Calculations on vanadium chromium hydride (VCrH4) (P4/mmm, no. 123) with HSE yield a theoretical energy band gap of 0.00 eV.
Calculations on niobium vanadium oxide (NbVO5) (Pnma, no. 62) with DD-r2SCANH with spin-orbit coupling yield a theoretical energy band gap of 3.94 eV.
Calculations on rubidium barium niobium oxide (RbBaNbO4) (P2_12_12_1, no. 19) with evGW0 yield a theoretical energy band gap of 6.94 eV.
Calculations on strontium bromide (SrBr2) (Pbca, no. 61) with HSE yield a theoretical energy band gap of 5.72 eV.
Calculations on PtSrAs2O5 (P2_1/c, no. 14) with r²SCAN yield a theoretical energy band gap of 2.86 eV.
With r²SCAN, we obtain for barium iron oxide (BaFe2O4) (R-3m, no. 166) a theoretical energy band gap of 2.07 eV.
Calculations on yttrium tin tantalum nitride (YSn2TaN4) (C2/c, no. 15) with r2SCAN+rVV10 yield a theoretical energy band gap of 1.08 eV.
With HSE, we obtain for zirconium vanadium oxide (ZrV2O5) (P2_1/c, no. 14) a theoretical energy band gap of 2.28 eV.
Calculations on ScBi3As4 (Pc) with r2SCAN+rVV10 yield a theoretical energy band gap of 0.00 eV.
Calculations on CuAuO4Se (P2_1/c, no. 14) with r2SCAN+rVV10 yield a theoretical energy band gap of 0.64 eV.
Calculations on the Sr-Zn-Tl-Sn compound Sr2ZnTl2Sn (P3m1, no. 156) with r²SCAN yield a theoretical energy band gap of 0.00 eV.
Calculations on tantalum niobium oxide (TaNbO4) (I4_1md, no. 109) with HSE yield a theoretical energy band gap of 1.09 eV.